Q: What does r2SCAN give for Ag2BC2 (space group I4/mmm) (on the lattice of Mg2BC2)?
A: The lowest optical phonon at the zone centre (negative if imaginary) is -26.91 cm⁻¹.

Task: estimate the PBEsol result for NaCdBi (space group F-43m) (remark: doubtful).
Answer: lowest optical phonon at the zone centre (negative if imaginary) 95.03 cm⁻¹

Task: estimate the PBEsol result for Ti2Zr4B3C (space group C2).
Answer: lowest optical phonon at the zone centre (negative if imaginary) 153.2 cm⁻¹

Task: estimate the r2SCAN result for AlBN2 (space group Pmc21).
Answer: lowest optical phonon at the zone centre (negative if imaginary) 264.4 cm⁻¹, mean lattice thermal conductivity at 300 K 61.04 W/(m K) and mean lattice thermal conductivity at 300 K with a single isotope of each element 62.09 W/(m K)

Task: estimate the r2SCAN result for CsPbInCl6 (space group P312) (-2.4% uniaxial strain along [11-20], other dimensions held).
Answer: lowest optical phonon at the zone centre (negative if imaginary) -30.43 cm⁻¹

Task: estimate the r2SCAN result for InGaSTe2 (space group Cc) (-0.5% biaxial strain in the (001) plane).
Answer: lowest optical phonon at the zone centre (negative if imaginary) 40.14 cm⁻¹, mean electronic relative permittivity 7.314 and long-wavelength refractive index (mean over directions) 2.704

Q: What does PBEsol give for Zn2HgSe2Te (space group Cm) (+1.5% shear strain between [100] and [010])?
A: The lowest optical phonon at the zone centre (negative if imaginary) is 21.23 cm⁻¹.

Task: estimate the PET-MAD-S 1.6 (machine-learned potential) result for BaPt4Cd (space group F-43m) (+1% biaxial strain in the (001) plane).
Answer: lowest optical phonon at the zone centre (negative if imaginary) 62.34 cm⁻¹